DFT results

PBEsol run on BaSr3Zn2 (P4mm) finished: compression modulus = 19 GPa
HSE06 run on cubic RuAgZn₂ (Fm-3m) finished: compression modulus = 149 GPa
PBEsol run on MgHfZrPd (P4mm) finished: compression modulus = 94 GPa
GFN1-xTB (tight binding) run on orthorhombic GaAl₃P₃N (Pmm2) finished: compression modulus = 74 GPa
PET-OMat-S (machine-learned potential) run on tetragonal WAl₂Cu (P4/mmm) finished: compression modulus = 150 GPa
HISS run on tetragonal SrPdAl₃ (I4mm) finished: compression modulus = 73 GPa
r2SCAN run on cubic AlN (F-43m) finished: compression modulus = 213 GPa [measured: AlN (P63mc): bulk modulus 201 GPa]
LDA run on rhombohedral ScGeSbSe₄ (R3m) finished: compression modulus = 47 GPa
HSE06 run on hexagonal ordered ScTe₀.₅S₀.₅ (P6₃/mmc) finished: compression modulus = 89 GPa
HSE06 run on LaInSi2 (P-3m1) finished: compression modulus = 70 GPa
rVV10 run on trigonal Cd₂Ga₂S₅ (P-3m1) finished: compression modulus = 46 GPa
HSE06 run on KCdYF6 (P312) finished: compression modulus = 26 GPa
PBEsol run on tetragonal SnPb₅SiC (I-4) finished: compression modulus = 44 GPa
PBEsol run on monoclinic VPd (P2/m) finished: compression modulus = 223 GPa
rVV10 run on rhombohedral TaMn₃S₈ (R-3m) finished: compression modulus = 41 GPa
PET-OMAD-S (machine-learned potential) run on Ta2PdSi2 (Immm) finished: compression modulus = 200 GPa